Calculated properties

Formula	Case	Method	Remark	Result
Ni(CH3)Cl* on Ni(111)	-	r²SCAN+rVV10//rev-vdW-DF2	the same calculation in rev-vdW-DF2 missed its lab check	formation energy referenced to solid Ni and gas-phase CH4, HCl and H2 -0.27 eV
Ta(CH3)Cl2 adsorbed on the N-terminated (10-11) surface of ε-TaN	-	RPBE//rev-vdW-DF2	the same calculation in rev-vdW-DF2 missed its lab check	formation energy referenced to solid Ta and gas-phase CH4, HCl and H2 -2.52 eV
CCHCCCHCHCC adsorbed on Rh(100)	-	optB88-vdW//rev-vdW-DF2	the same calculation in rev-vdW-DF2 missed its lab check	E_f (vs. CH4(g), H2(g)) 8.43 eV
Al-on-Zn substitutional defect near the amorphous Al2O3/amorphous InGaZn4O7 heterointerface	6.9 Å into the amorphous InGaZn4O7 from interface 2, at a site bonded to 4 O, Fermi level at the VBM of amorphous InGaZn4O7, against fcc Al and hcp Zn	r2SCAN meta-GGA	one site in one model; not checked against measurements	E_f (q = +1) -5.20 eV
O vacancy near the amorphous HfO2/amorphous Al2O3 interface	3.0 Å into the a-HfO2 layer from interface 1, bonded to 3 Hf, E_F at E_V(a-HfO2), reference: O2 molecules	HISS	one site in one model; not checked against measurements	E_f (q = +1) 2.01 eV; E_f (q = 0) 6.49 eV
atomic H on RuAl(100), Al termination, precovered by 16.7 H per nm²	supercell area of 1.07 nm²	rev-vdW-DF2	this method missed its lab check on clean surfaces; the layer rearranges into a higher form than its reference, and a lower one may exist	ΔE_f (vs. H2(g)) -0.27 eV; change in E_ads with respect to the pristine surface (positive = less strongly bound) -0.07 eV
O vacancy near the SiO2 interface on the polar faces of 4H-SiC (model 3)	0.8 Å into the amorphous SiO2 from interface 1, the Si face, (0001), of 4H-SiC against SiO2, at a site bonded to 2 Si, Fermi level at the VBM of 4H-SiC, against O2 molecules	HSE06 hybrid DFT	one site in one model; not checked against measurements	E_f (q = +2) 4.84 eV; E_f (q = +1) 5.49 eV; E_f (q = 0) 4.40 eV
cyclic adsorbate cyclo[C(O)CCH2CHCCCH2CH2] on an Ir(100) slab	-	rev-vdW-DF2	this method missed its lab check	reaction energy to form it from the gases H2O, CH4 and H2 6.57 eV
COOH adsorbed on Ru(0001) precovered with 5.9 CO per nm²	1.02 nm² cell	rev-vdW-DF2	this method missed its lab check on clean surfaces	reaction energy to form it from the gases H2O, CH4 and H2 0.89 eV; change in E_ads with respect to the pristine surface (positive = less strongly bound) -0.13 eV
interstitial O near the interface of amorphous Al2O3 on monolayer MoS2	0.2 Å into the monolayer MoS2 from interface 1, bonded to 1 S at charge 0, bonded to 1 Al + 1 S at charge -2, Fermi level at the VBM of monolayer MoS2, against O2 molecules	r²SCAN+rVV10	one site in one model; includes a wider rearrangement of the stack; the defect moves or rebonds away from this site; not converged with the cell's size; not checked against measurements	E_f (q = 0) -0.71 eV
Ge monovacancy in the vicinity of the Si0.75Ge0.25(110)/SiO2 interface with Si0.75Ge0.25 epitaxially strained to Si	d = 6.8 Å into Si0.75Ge0.25, interface 1, 1 Ge + 3 Si neighbours bonded to the site, E_F at VBM of Si0.75Ge0.25, Ge reference	r2SCAN meta-GGA	one site in one model; a nearby site is lower; a lower state of another sort isn't counted; not checked against measurements	E_f (q = 0) 3.57 eV; E_f (q = -1) 3.85 eV
an Al vacancy near the interface of SiO2 on the polar faces of Al0.25Ga0.75N	5.9 Å into the Al0.25Ga0.75N from interface 1, the metal face, (0001), of Al0.25Ga0.75N against SiO2, at a site bonded to 4 N, Fermi level at the VBM of Al0.25Ga0.75N, against fcc Al	HISS	one site in one model; the defect moves or rebonds away from this site; not converged with the cell's size; a hybrid's energy for a metal is a doubtful reference; not checked against measurements	E_f (q = +2) 7.36 eV
O interstitial near the o-Hf0.5Zr0.5O2(100)/a-SiO2 interface	1.0 Å into the amorphous SiO2 from interface 2, bonded to 1 O at charge +2, bonded to 1 Hf + 1 Si at charge -2, Fermi level at the VBM of orthorhombic Hf0.5Zr0.5O2, against O2 molecules	r2SCAN meta-GGA	one site in one model; includes a wider rearrangement of the stack; not checked against measurements	E_f (q = +1) -1.15 eV
atomic C on F-precovered Mo(110) (10.7 F/nm²)	supercell area of 1.12 nm²	rev-vdW-DF2	this method missed its lab check on clean surfaces; the layer has a lower arrangement that the search missed	E_f (vs. CH4(g), H2(g)) 0.98 eV; change in E_ads with respect to the pristine surface (positive = less strongly bound) 0.11 eV
interstitial oxygen in amorphous indium zinc oxide (In:Zn = 2:1)	at a site where it rests at charge 0 as a peroxide ion, with O bonded to Zn at 2.02 Å, In at 2.31 Å, and O bonded to In at 2.12 Å, Zn at 2.15 Å, Zn at 2.16 Å, Fermi level at the conduction band minimum, against ½O2	HSE06 hybrid DFT	a learned potential made the glass; not checked against measurements, and a related check on crystals missed; one site in one model; includes a lasting rearrangement of the glass	E_f (q = -2) -0.12 eV
oxygen interstitial defect in amorphous In-Ga-Zn oxide of metal composition In:Ga:Zn = 10:1:1	site that relaxes to a peroxide ion in charge state 0, with one O bonded to In at 2.23 and 2.25 Å and the second O to Zn at 1.97 Å and In at 2.26 and 2.41 Å, E_F = E_CBM, μ referenced to ½O2	DD-PBE0	a learned potential made the glass; not checked against measurements, and a related check on crystals missed; one site in one model	E_f (q = -2) -0.51 eV